Computed values

Calculations on MgNi2P (Pnma) with DFT (r2SCAN) yield a states at the Fermi level of 0.35 per eV per atom. With DFT (r2SCAN), we obtain for Sr9Ge3N2 (P-3m1) a states at the Fermi level of 0.47 per eV per atom.